First-principles data

DFT (LDA) run on Cs3AlGa2Bi3H3 [R3, no. 146] (remark: doubtful: it includes the strain energy of another functional's geometry) finished: CsGaBiH–CsAlBiH mixing energy (P3m1 endmembers as reference) = 2.119 meV/atom